orthorhombic NpH3 (space group Cmc21, No. 36) | DFT (r2SCAN) | elastic constant (C11): 160 GPa | elastic constant (C12): 37.6 GPa | elastic constant (C13): 2.9 GPa | elastic constant (C22): 160 GPa | elastic constant (C23): 4.6 GPa | elastic constant (C33): 163 GPa
Sc5Ge2Bi (space group I4/mcm) | DFT (r2SCAN) | states at Fermi level with spin-orbit coupling: 0.69 per eV per atom
tetragonal La2ScAg3 (space group P4/mmm, No. 123) | DFT (r2SCAN) | field gradient Vzz (La): -9.19 ×10²¹ V/m² | field gradient's asymmetry (La): 0.00 | quadrupole coupling size (La): 45.8 MHz | highest NQR line (La): 9.81 MHz | field gradient Vzz (Sc): 1.76 ×10²¹ V/m² | field gradient's asymmetry (Sc): 0.00
orthorhombic Ca3GaAlSi2 (space group Imm2, No. 44) | DFT (r2SCAN) | reflectance (450 nm): 44 % | reflectance (550 nm): 43 % | reflectance (633 nm): 43 % | reflectance (650 nm): 42 %
hexagonal Ti3Cu4Ge2 (space group P-62m, No. 189) | DFT (r2SCAN) | bulk modulus: 152 GPa
orthorhombic MgIr2Si (space group Cmcm, No. 63) | DFT (r2SCAN) | field gradient Vzz (Mg): -1.00 ×10²¹ V/m² | field gradient's asymmetry (Mg): 0.42 | quadrupole coupling size (Mg): 4.83 MHz | highest NQR line (Mg): 1.40 MHz | field gradient Vzz (Si): 3.07 ×10²¹ V/m² | field gradient's asymmetry (Si): 0.86
monoclinic Lu2Co3Si5 (space group C2/c, No. 15) | DFT (r2SCAN) | shear modulus: 94.3 GPa | Young's modulus: 235 GPa | Poisson ratio: 0.25 | density: 7.87 g/cm³ | hydrostatic bulk modulus: 155 GPa | universal anisotropy index: 0.14
triclinic C5H5O3N (space group P-1, No. 2) | r2SCAN+rVV10 | electrons per atom (filled shells, N 2p): 3.2 | band centre from the valence band top (filled shells, N 2p): -3.02 eV
monoclinic Na2Mg3H8 (space group C2/m, No. 12) | DFT (r2SCAN) | mean Bader basin volume (Na): 10.2 Å³ | mean Bader basin volume (Mg): 5.8 Å³ | mean Bader basin volume (H): 15.1 Å³
orthorhombic Y6Ir2In (space group Immm, No. 71) | DFT (r2SCAN) | mean Bader basin volume (Y): 20.8 Å³ | mean Bader basin volume (Ir): 34.0 Å³ | mean Bader basin volume (In): 44.3 Å³
triclinic C13H13CuKN2O3S (space group P-1, No. 2) | r2SCAN+rVV10 | mean Bader charge (K): 0.89 e | mean Bader charge (Cu): 1.14 e | mean Bader charge (C): 0.29 e | mean Bader charge (O): -1.24 e | mean Bader charge (N): -1.35 e | mean Bader charge (H): 0.04 e
tetragonal ZrNbRu2 (space group P4/mmm, No. 123) | DFT (r2SCAN) | magnetic moment: 0.09 μB/atom
triclinic C22H8F8I4 (space group P-1, No. 2) | r2SCAN+rVV10 shifted to the HSE06 gap | refractive index at long wavelengths: 1.86 | electronic permittivity: 3.47 | refractive index at 589 nm: 1.93 | birefringence at long wavelengths: 0.260 | birefringence at 589 nm: 0.293 | Abbe number: 17
RbCoAsCl6 (space group C2) | r2SCAN+U+rVV10 shifted to the HSE06 gap | refractive index at long wavelengths: 1.89 | electronic permittivity: 3.58 | refractive index at 589 nm: 1.95 | birefringence at long wavelengths: 0.045 | birefringence at 589 nm: 0.056 | Abbe number: 19
monoclinic MgNiPuO6 (space group C2/c, No. 15) | r2SCAN+U shifted to the HSE06 gap | refractive index at 589 nm (at 13° from c): 2.37 | refractive index at 589 nm (at 15° from a): 2.71 | refractive index at 589 nm (along b): 2.87
La3Ni2Cu9 (space group Immm) | DFT (r2SCAN) | elastic constant (C44): 27.0 GPa | elastic constant (C55): 36.6 GPa | elastic constant (C66): 34.7 GPa